Simulation summary

- fluorite-type AuGa2(110) slab, 11.0-Å-thick slab: PBE surface energy 0.7 J/m2
- wurtzite CdO (P63mc), (11-20) surface, 3.6 Å film: CHGNet 0.3.0 (machine-learned potential) surface energy 0.5 J/m2; vs measured: CdO (Fm-3m): mean surface energy = 0.5 J/m² (rough surface enthalpy from heat of dissolution of powder, heat of solution calorimetry)
- TiMo2 (Fmmm), (010) surface, 6.9 Å film: LDA (remark: doubtful: it includes the strain energy of another functional's geometry) surface energy 3.0 J/m2
- Pb2ZrTiO6 (Amm2), (010) surface, 4.0 Å film: MACE-MPA-0+D3(BJ) (machine-learned potential) surface energy 1.2 J/m2
- orthorhombic NiGe(100) slab (Pnma), 13.3-Å-thick slab: PET-OMat-S (machine-learned potential) surface energy 1.6 J/m2
- NiAl (R-3m), (11-20) surface, 8.1 Å film: PBEsol surface energy 1.9 J/m2
- WSiC2(11-20) slab (R3m), 7.7-Å-thick slab: PET-OMat-S (machine-learned potential) surface energy 1.9 J/m2
- Na2Au(101) slab (I4/mcm), 10.9-Å-thick slab: PBEsol (remark: doubtful: it includes the strain energy of another functional's geometry) surface energy 0.4 J/m2
- SrPtGe3(100) slab (I4mm), 4.5-Å-thick slab: PBEsol surface energy 0.9 J/m2
- RhNi2Al3(001) slab (C2/m), 6.2-Å-thick slab: PBE (remark: doubtful: it includes the strain energy of another functional's geometry) surface energy 1.5 J/m2
- PtPdGe2 (Pmc21), (010) surface, 12.5 Å film: WC (remark: doubtful: it includes the strain energy of another functional's geometry) surface energy 1.9 J/m2
- NaSn2 (Fmmm), (100) surface, 7.0 Å film: PBEsol surface energy 0.4 J/m2
- D022 VAl3(100) slab (I4/mmm), 7.5-Å-thick slab: PBE surface energy 1.9 J/m2
- monoclinic Co3Se4(001) slab, 15.8-Å-thick slab: PET-OMat-S (machine-learned potential) surface energy 1.0 J/m2
- alpha-quartz BeF2 (P3121), (0001) surface, 7.0 Å film: PBE surface energy 0.8 J/m2
- In2GaNSb2(100) slab (I-4m2), 4.1-Å-thick slab: PBEsol surface energy 0.4 J/m2
- InGaS3(100) slab (C2/m), 8.0-Å-thick slab: r²SCAN+rVV10 (remark: doubtful: it includes the strain energy of another functional's geometry) surface energy 0.5 J/m2
- PtPb4 (P4/nbm), (101) surface, 8.9 Å film: PBEsol surface energy 0.5 J/m2
- AlB2-type ScB2(11-20) slab, 7.8-Å-thick slab: PET-OMAD-S (machine-learned potential) surface energy 3.1 J/m2
- wurtzite ZnS(10-10) slab (P63mc), 6.6-Å-thick slab: Stillinger-Weber (force field) surface energy 1.0 J/m2
- Al2AsBi (P3m1), (11-20) surface, 12.8 Å film: PBE surface energy 0.3 J/m2
- wurtzite ZnTe (P63mc), (11-20) surface, 8.7 Å film: SevenNet-l3i5 (machine-learned potential) surface energy 0.2 J/m2; vs measured: ZnTe (F-43m): surface energy = 0.56 J/m² ((110) face, fracture energy, fracture experiments)
- ordered Ge0.5Si0.5O2(010) slab (Cmmm), 12.4-Å-thick slab: rigid-ion Morse (force field) surface energy 1.9 J/m2
- L21 LaCu2In(110) slab, 7.2-Å-thick slab: r²SCAN surface energy 1.0 J/m2